Simulation summary

1. Mn₃ReAl₂ in Amm2: HSE06 N(E) within ~0.4 eV of EF 0.456 states/eV per atom
2. B₅N₄As in Imm2, Al incorporated on the B sublattice (next to 3 N), substitution level 1/25: PET-OMat-S (machine-learned potential) (remark: doubtful: the cell isn't fully relaxed) substitution energy E_sub 1.5 eV